DFT results

r²SCAN+rVV10 run on LiCrGe2O6 (001) [C2/c], 10.2 Å slab finished: E_vac − E_VBM = 6.1 eV